crystal  system  functional  remark  result
Si(111) with every top Si atom bearing a single H  etch step Cl(g) → Cl (on the site's own Si), with none of the surface's bonds parted (the first reaction of Cl• near the Si-Si back bond of (*Si)3SiCl), lateral cell area of 1.15 nm²  r2SCAN+rVV10  a structure isn't fully relaxed; its electronic state is in doubt; the etchant has already bound at the start; the saddle may be that of another motion  ΔZPE‡ (relative to the start of the reaction path) -0.02 eV
Si0.5Ge0.5(100)-(2×1), with one Cl on each dimer atom  etch step (*Si)2GeCl2 + Cl(g) → (*Si)GeCl3 + *Si• (Cl• breaking the Ge-Si back bond, from the Ge side; once the site has reacted with 1 Cl2), at a site where one Ge atom starts bonded to Cl at 2.14, Cl at 2.24, Si at 2.37, Si at 2.46 Å, 1.22 nm² cell  r2SCAN+rVV10  includes the strain of a crowded layer; its electronic state is in doubt; one random arrangement of the alloy; the etchant has already bound at the start; the saddle may be that of another motion  ΔZPE‡ (relative to the start of the reaction path) -0.01 eV
otherwise clean InN(10-10)  reaction Mg(C5H5)2(g) + NH2* → NH(MgC5H5)* + C5H6(g) (exchange with a surface group; the two bonds swap partners) at a surface In atom, a neighbouring N bears H, 1.61 nm² cell  r2SCAN+rVV10  the saddle covers only a later part of the step; the surface rearranged as it relaxed  zero-point contribution to the forward activation energy, from the start of the path -0.12 eV; difference in zero-point energy between the transition state and the separated reactants -0.13 eV
a-SiO2 slab with a trimethylsilyloxy surface density of 2.1/nm² and a surface OH density of 2.1/nm²  etch step (*O)3Si(OSi(CH3)3) + HCl(g) → (*O)2SiCl(OSi(CH3)3) + *OH (HCl breaking the Si-O back bond), initial d(Si-O) = 1.59, 1.61, 1.65, 1.65 Å at the reacting Si, 1.65 Å bond broken, cell area 1.45 nm²  r2SCAN+rVV10  one patch of a glass that a learned potential made; one site of one small amorphous model  vibrational zero-point correction to ΔE‡ with respect to the pre-reaction adsorption complex 0.04 eV; zero-point correction to the barrier measured from the separated reactants 0.09 eV; zero-point energy term in the adsorption energy of the pre-reaction complex 0.05 eV; change in zero-point energy from the separated reactants to the product 0.11 eV
4H-SiC(0001) with H on all other sites  reaction B(CH3)3(g) → B(CH3)2* + CH3* (dissociative adsorption) at two neighbouring top atoms (bare Si and bare Si), 0.98 nm² slab cell  r2SCAN+rVV10  -  ΔE_ZPE of the intrinsic activation barrier (adsorbed state → TS) -0.04 eV
otherwise hydrogen-terminated GaN(0001) surface with one substitutional magnesium atom on the nearest same-sublattice top-layer site not bonded to the reaction site  reaction CH3* + H* → CH4(g) (recombinative desorption) at two neighbouring top atoms (Ga-CH3 and Ga-H), 75% H coverage of the top-layer atoms, lateral cell area 1.05 nm²  r2SCAN+rVV10  other bonds change too; the surface rearranged as it relaxed  zero-point energy correction to the activation energy -0.14 eV; zero-point energy correction to the reaction energy to the separated products 0.04 eV
β2 phase of the otherwise clean GaAs(001)-(2×4) surface  reaction PH3(g) + CH3* → PH2* + CH4(g) (exchange with a surface group; the molecule's H atom bonds to the surface group's C atom, and the rest of the molecule stays on the surface) at a surface Ga atom at the trench's edge, neighbouring As atom carrying H, lateral cell area 2.55 nm²  r2SCAN+rVV10  -  ΔE_ZPE of the intrinsic activation barrier (adsorbed state → TS) -0.10 eV; difference in zero-point energy between the transition state and the separated reactants -0.03 eV; ZPE shift of the initial-state adsorption energy (before reaction) 0.07 eV; zero-point vibrational energy (ZPVE) correction to the reaction energy between separated reactants and separated products 0.06 eV
hydroxylated monoclinic HfO2(-111) with 2.3×10¹⁴ cm⁻² terminal and 2.3×10¹⁴ cm⁻² bridging OH groups  reaction O-Hf(C5H5)(NMe2)2* + O3 → O-Hf(C5H5)(NMe2)(NMeCH2-OOOH)* (oxidant's insertion; following O-H* + HfCp(NMe2)3 → O-Hf(C5H5)(NMe2)2* + HNMe2; the grafted Hf is bonded to two O of the surface), 1.31 nm² slab cell  r2SCAN+rVV10  an electron probably moves on adsorption; the surface has already gained unpaired spins  ΔE_ZPE of the intrinsic activation barrier (adsorbed state → TS) -0.13 eV; ZPE shift of the initial-state adsorption energy (before reaction) 0.02 eV
α-phase Al2O3(0001) surface after hydroxylation, with an areal density of bridging OH of 15.3 nm⁻²  reaction O-AlMe2* + H2O → O-AlMe(OH)* + CH4 (co-reactant's ligand exchange; following O-H* + AlMe3 → O-AlMe2* + CH4; the grafted Al is bonded to one O and one OH of the surface), 1.37 nm² slab cell  r2SCAN+rVV10  -  ΔE_ZPE of the intrinsic activation barrier (adsorbed state → TS) -0.07 eV; difference in zero-point energy between the transition state and the separated reactants 0.02 eV; ZPE shift of the initial-state adsorption energy (before reaction) 0.09 eV; zero-point vibrational energy (ZPVE) correction to the reaction energy between separated reactants and separated products 0.07 eV
β-Si3N4(0001) with 6.0 NH2 and 6.0 NH per nm²  etch step (*N)2(*NH)Ge(NH2) + HF(g) → (*N)2(*NH)GeF + NH3(g) (HF replacing NH2; Ge in place of the reacting Si atom), 1.50 nm² cell  r2SCAN+rVV10  the saddle covers only a later part of the step  vibrational zero-point correction to ΔE‡ with respect to the pre-reaction adsorption complex 0.06 eV; zero-point correction to the barrier measured from the separated reactants 0.13 eV
hydroxylated (-111) surface of monoclinic ZrO2, bearing 4.5 bridging OH groups per square nanometre  reaction O-H* + SiH2(NEt2)2 → O-SiH2(NEt2)* + HNEt2 (first ligand exchange), 1.33 nm² slab cell  r2SCAN+rVV10  -  ΔE_ZPE of the intrinsic activation barrier (adsorbed state → TS) -0.09 eV; difference in zero-point energy between the transition state and the separated reactants 0.01 eV; ZPE shift of the initial-state adsorption energy (before reaction) 0.09 eV; zero-point vibrational energy (ZPVE) correction to the reaction energy between separated reactants and separated products 0.04 eV
H-terminated Ge(001)-(2×1) except at the reaction site  reaction H2Se(g) → SeH* + H* (dissociative adsorption) at the two atoms of one dimer (bare Ge and bare Ge), 2.56 nm² slab cell  r2SCAN+rVV10  -  ΔE_ZPE of the intrinsic activation barrier (adsorbed state → TS) -0.06 eV; difference in zero-point energy between the transition state and the separated reactants 0.01 eV; ZPE shift of the initial-state adsorption energy (before reaction) 0.06 eV; zero-point vibrational energy (ZPVE) correction to the reaction energy of the product relative to the separated reactants 0.06 eV
bare anatase TiO2(101)  etch step *Ti + *OH + HCl(g) → *Ti-Cl + H2O(g) (HCl turning OH into H2O; once the site has reacted with 1 HCl), lateral cell area of 1.16 nm²  r2SCAN+rVV10  -  change in zero-point energy from the adsorbed state to the transition state -0.03 eV; ΔZPE‡ (separated reactants → TS) 0.01 eV; zero-point energy change upon adsorption prior to reaction 0.04 eV; zero-point vibrational energy correction to the overall reaction energy, separated reactants to separated products 0.06 eV
wurtzite ZnO(0001) with a bridging hydroxyl coverage of 5.6 OH/nm²  reaction O-H* + ZrCp(NMe2)3 → O-Zr(C5H5)(NMe2)2* + HNMe2 (first ligand exchange), 1.08 nm² slab cell  r2SCAN+rVV10  other bonds change too; the polar slab has an unscreened field  ΔE_ZPE of the intrinsic activation barrier (adsorbed state → TS) -0.11 eV; difference in zero-point energy between the transition state and the separated reactants -0.06 eV; zero-point vibrational energy (ZPVE) correction to the reaction energy between separated reactants and separated products 0.04 eV
otherwise unpassivated Al0.5Ga0.5N(10-10) surface  reaction NH3(g) + CH3* → NH2* + CH4(g) (exchange with a surface group; the molecule's H atom bonds to the surface group's C atom, and the rest of the molecule stays on the surface) at a surface Ga atom, neighbouring N atom carrying H, lateral cell area 1.27 nm²  r2SCAN+rVV10  one random arrangement of the alloy; the saddle covers only a later part of the step  ΔE_ZPE of the intrinsic activation barrier (adsorbed state → TS) -0.14 eV; difference in zero-point energy between the transition state and the separated reactants -0.03 eV
adsorbate-free RuO2(110)  reaction HfCl4 → HfCl3* + Cl* (dissociative adsorption), 1.18 nm² slab cell  r2SCAN+rVV10  r2SCAN+rVV10's magnetism here may be an artefact  ΔE_ZPE of the intrinsic activation barrier (adsorbed state → TS) -0.02 eV; difference in zero-point energy between the transition state and the separated reactants 0.02 eV; ZPE shift of the initial-state adsorption energy (before reaction) 0.04 eV; zero-point vibrational energy (ZPVE) correction to the reaction energy of the product relative to the separated reactants 0.03 eV